According to RPBE ΔSCF on r2SCAN+rVV10 geometries, a surface Ta atom (bonded to H and 5 N; 0.5 Å below the adsorbate-free surface's top heavy atom) beside reacted SiHMe3 (split into C3H9Si (on N) and H (on Ta)) on structurally distorted (100)-oriented cubic TaN with a bare surface (θ = 0.65 nm⁻²) (remark: its lab check passed, but had no case like this; the thin slab distorts; the surface is metastable, as it has a lower form; the slab is probably too thin, so it may be 0.4 eV off; other products may be lower) has a Ta 4f7/2 core-level shift with respect to the substrate line of -0.44 eV.
At the PBEsol ΔSCF on r2SCAN+rVV10 geometries level, a Ta atom (in Cl3Ta; bonded to 3 Cl, and to 4 Si and 3 Co of the surface) of reacted TaCl5 (split into Cl3Ta (on Co and Si), Cl (on Si) and Cl (on Co and Si)) on clean CoSi₂(111) surface with Si–Co–Si trilayer termination (θ = 0.91 nm⁻²) (remark: not checked against measurements; other products may be lower; less sure for a transition metal in a compound) shows a tantalum 4f7/2 core-electron binding energy shift (ΔCEBE) from Ta bonded to 5 Cl in gaseous TaCl₅, after addition of the work function of the surface without adsorbate of -4.87 eV.
At the PBEsol ΔSCF on r2SCAN+rVV10 geometries level, a Ta atom (bonded to 5 F, and to O of the surface) of intact adsorbed TaF5 on hydroxyl-covered (0001) face of alpha-Al₂O₃ bearing 15.3 bridged OH groups per square nanometre (θ = 0.73 nm⁻²) (remark: not checked against measurements; a bond of the surface opens; less sure, as electrons probably drifted into a level that the hole pulls down; less sure for a transition metal in a compound) shows a Ta 4f7/2 CLS relative to Ta coordinated to 5 F in an isolated TaF₅ molecule of -3.34 eV.
At the HSE06 ΔSCF on r2SCAN+rVV10 geometries level, a Ta atom (in C10H31N5Ta; bonded to 5 N, and to O of the surface) of reacted Ta(NMe2)5 (turned into C10H31N5Ta (with H from the slab, on Ga and O)) on amorphous InGaZnO₄ bearing 6.9 OH groups per square nanometer (θ = 0.86 nm⁻²) (remark: not checked against measurements; one small patch, and a learned potential made the glass; the surface is metastable, as it has a lower form; other products may be lower; less sure for a transition metal in a compound) shows a core-level Ta 4f7/2 binding-energy shift (relative to Ta bonded to 5 N in gaseous Ta(NMe2)5) of 0.74 eV.
According to r2SCAN ΔSCF on r2SCAN+rVV10 geometries, a Ta atom (in C10H31N5Ta; bonded to 5 N, and to O of the surface) of reacted Ta(NMe2)5 (turned into C10H31N5Ta (with H from the slab, on O)) on hydroxylated α-cristobalite SiO₂(101) (single silanols, 4.9 OH/nm²) (θ = 0.61 nm⁻²) (remark: not checked against measurements; other products may be lower; less sure for a transition metal in a compound) has a core-level Ta 4f7/2 binding-energy shift (relative to Ta bonded to 5 N in gaseous Ta(NMe2)5) of 1.03 eV, an initial-state part of the Ta 4f7/2 shift (relative to Ta bonded to 5 N in gaseous Ta(NMe2)5) of 1.65 eV and a final-state (screening) part of the Ta 4f7/2 shift (relative to Ta bonded to 5 N in gaseous Ta(NMe2)5) of -0.62 eV.
According to r2SCAN ΔSCF on r2SCAN+rVV10 geometries, a Ta atom (bonded to 5 Cl, and to 3 Ru of the surface) of intact adsorbed TaCl5 on clean Ru(0001) surface (θ = 0.99 nm⁻²) (remark: not checked against measurements; less sure for a transition metal in a compound) has a tantalum 4f7/2 core-electron binding energy shift (ΔCEBE) from Ta bonded to 5 Cl in gaseous TaCl₅, after addition of the work function of the surface without adsorbate of -4.72 eV, an initial-state Ta 4f7/2 binding energy shift (vs. Ta bound to 5 Cl in gaseous TaCl₅, work function of the adsorbate-free surface added) of -1.43 eV and a core-hole screening part of ΔE_B(Ta 4f7/2) relative to Ta coordinated by 5 Cl in TaCl₅(g), with the adsorbate-free work function Φ added of -3.29 eV.
At the RPBE ΔSCF on r2SCAN+rVV10 geometries level, a Ta atom (in C8H24N4Ta; bonded to 4 N, and to 2 Ru and 2 Al of the surface) of reacted Ta(NMe2)5 (split into C8H24N4Ta (on Al and Ru), C2H5N (on Al and Ru) and H (on Ru)) on bare RuAl(110) (coverage 1.00 per nm²) (remark: not checked against measurements; other products may be lower; less sure for a transition metal in a compound) shows a core-level Ta 4f7/2 binding-energy shift (relative to Ta bonded to 5 N in gaseous Ta(NMe2)5, after adding the adsorbate-free surface's work function) of -0.70 eV.